Simulation summary

model of the native oxide film on cobalt, wurtzite CoO(0001) with bridging OH at a surface density of 5.7 nm⁻², pyridine adsorbed, 1.40 nm² supercell, gas pressure 10 Pa | transition-state theory on r2SCAN+rVV10 (remark: not checked against measurements; includes a rearrangement of the surface) | log10 of the equilibrium fractional coverage by the intact molecule, ignoring reactions (250 °C) -1.6
SiH$_2$Cl$_2$ on the hydroxylated (111) surface of cubic bixbyite In$_2$O$_3$, 3.4 bridging OH nm⁻², adsorbed without dissociation, 0.56/nm² | r2SCAN+rVV10 (remark: a bond of the surface opens) | deformation energy of the surface 1.72 eV | deformation energy of the adsorbate 3.46 eV | interaction energy of the deformed adsorbate and surface -6.89 eV | nonlocal dispersion term of the adsorption energy -0.34 eV | zero-point energy change on adsorption 0.04 eV | highest harmonic wavenumber of the adsorbate 2296 cm-1
dissociation of adsorbed SiF$_3$ into SiF$_2$* and F* on Si-terminated Mo$_3$Si(110) | harmonic transition-state theory on RPBE//rev-vdW-DF2 | log10 of the forward rate constant in s⁻¹ (200 °C) 7.5 | log10 of the forward rate constant in s⁻¹ (300 °C) 8.4 | log10 of the forward rate constant in s⁻¹ (400 °C) 9.0 | log10 of the backward rate constant in s⁻¹ (300 °C, per site at unit coverages) 10.9
gaseous P(O)H2, name: dihydridooxophosphorus | ωB97M-V//ωB97X-D3(BJ) | change in the cation's energy on relaxing from the neutral's geometry -0.88 eV | change in the anion's energy on relaxing from the neutral's geometry -0.44 eV
an isolated pair of neutral Ag and Au atoms, lowest electronic state found, classical scattering by the repulsive part of the potential, Au striking Ag at rest, by laboratory energy | scalar-relativistic r2SCAN (remark: not checked against measurements) | nuclear stopping cross section (at 283 eV) 721 eV Å² | nuclear stopping cross section (at 848 eV) 1420 eV Å² | nuclear stopping cross section (at 2826 eV) 2730 eV Å² | nuclear stopping cross section (at 8478 eV) 4630 eV Å²
Σ3 (10-10) twin boundary in corundum Al2O3 | DFT-PBEsol (remark: not checked against measurements) | grain boundary energy 0.276 J/m²
amorphous-phase Ga$_2$O$_3$, nearest metal to an H on metal at interstitial H (charge -1) | DFT-r2SCAN (remark: such values missed their lab check; a learned potential made the glass; some sites aren't minima in HSE06; some sites include a lasting rearrangement of the glass; most sites probably have a lower form) | size of the quadrupole coupling C_Q of ⁷¹Ga (mean over 16 sites where that is Ga) 25.2 MHz | size of the quadrupole coupling C_Q of ⁷¹Ga (lowest of 16 sites where that is Ga) 6.5 MHz | size of the quadrupole coupling C_Q of ⁷¹Ga (highest of 16 sites where that is Ga) 45.6 MHz | scatter (1σ) of the size of the quadrupole coupling C_Q of ⁷¹Ga (over 16 sites where that is Ga) 8.9 MHz | size of the quadrupole coupling C_Q of ⁷¹Ga (mean over the 9 sites where it's bonded to 3 O and 1 H) 25.0 MHz | size of the quadrupole coupling C_Q of ⁷¹Ga (mean over the 6 sites where it's bonded to 4 O and 1 H) 28.5 MHz
loss of one Cl atom from adsorbed SiCl$_2$ to the W(110) surface, leaving SiCl* and Cl* | harmonic transition-state theory on r2SCAN+rVV10//rev-vdW-DF2 (remark: the same calculation in rev-vdW-DF2 missed its lab check on barriers; further bonds break past the saddle) | log10 of the forward rate constant in s⁻¹ (200 °C) 12.1 | log10 of the forward rate constant in s⁻¹ (300 °C) 12.2 | log10 of the forward rate constant in s⁻¹ (400 °C) 12.3 | log10 of the backward rate constant in s⁻¹ (300 °C, per site at unit coverages) -0.8 | log10 of the reaction probability per collision from the gas (300 °C) 0.0
isolated Cr⁰–Fe⁰ atom pair, projectile: Cr, target: Fe at rest, energy: lab frame, scattering: classical, potential: repulsive part, state: lowest found | scalar-relativistic r2SCAN (remark: not checked against measurements) | nuclear stopping cross section (at 193 eV) 273 eV Å² | nuclear stopping cross section (at 579 eV) 518 eV Å² | nuclear stopping cross section (at 1931 eV) 959 eV Å² | nuclear stopping cross section (at 5793 eV) 1510 eV Å²
BaNiSn$_3$ [I4mm], after r2SCAN structural relaxation | PBEsol + Boltzmann transport with a constant mean free path (remark: not checked against measurements) | transverse orbital magnetoresistance Δρ/ρ (averaged over three axes, with field times mean free path at 100 T nm) 2.5 % | transverse orbital magnetoresistance Δρ/ρ (averaged over three axes, with field times mean free path at 1000 T nm) 56 % | longitudinal orbital magnetoresistance Δρ/ρ (averaged over three axes, with field times mean free path at 100 T nm) 1.6 % | longitudinal orbital magnetoresistance Δρ/ρ (averaged over three axes, with field times mean free path at 1000 T nm) 24 %
amorphous In-Ga-Zn oxide (In:Ga:Zn = 1:2:1), In atom (bonded to 6 O; 2.68 Å from the defect) at interstitial H (charge +1; as a hydroxyl; nearest metals Ga at 2.4 Å, In at 2.6 Å, In at 2.7 Å, In at 2.9 Å and In at 3.0 Å) | DFT-r2SCAN (remark: such values missed their lab check, which had only other elements; a learned potential made the glass) | quadrupole coupling C_Q of ¹¹⁵In -132 MHz | field-gradient asymmetry η 0.86
S in place of one Cu atom 3.7 Å below the Cu(110) surface | RPBE on rescaled rev-vdW-DF2 geometries (remark: the same calculation in rev-vdW-DF2 missed its lab check on pure metals) | substitution energy (S taken from gaseous H2S minus H2, Cu returned to solid Cu) 1.13 eV
MoO$_2$Cl$_2$ on a (2×2)-O overlayer at fcc hollows on Ir(111), θ_O = 1/4 ML, adsorbed without dissociation, 0.98/nm² | r2SCAN+rVV10 (remark: a bond of the surface opens) | shortest bond from adsorbate Cl to surface Ir 2.41 Å | shortest bond from adsorbate O to surface Ir 2.01 Å | shortest bond from adsorbate Mo to surface O 1.81 Å | largest change in Mo-Cl bond length on adsorption 0.222 Å | largest change in Mo-O bond length on adsorption 0.139 Å
Si(100)-(2×1) with two F atoms per dimer, one at each end, O atom (in C7H5CoO2; bonded to C) of reacted CoCp(CO)2 (inserted into a surface Si-Si bond), surface concentration Γ = 0.85 nm⁻² | HSE06 ΔSCF on r2SCAN+rVV10 geometries (remark: not checked against measurements; other products may be lower) | core-level O 1s binding-energy shift (relative to O bonded to C in gaseous CoCp(CO)2) -0.26 eV
P42/nmc-phase HfO$_2$ with 6.25% Si cation substitution and uncompensated vacancies on 1.56% of the O sites, 0 GPa, Hf$_{30}$Si$_2$O$_{63}$ quasirandom supercell, single configuration | DFT (LDA) (remark: not checked against measurements; the tetragonal cell is distorted, and is tetragonal only on average) | computed band gap (counting any defect levels) 1.42 eV
dissociative electron ionisation of isolated AlF$_2$(NH$_2$) (products: AlF$_2$, NH$_2$⁺, 2 e⁻) | PBE0-D3(BJ)//ωB97X-D3(BJ) (remark: not checked against measurements) | thermochemical threshold energy at 0 K 15.50 eV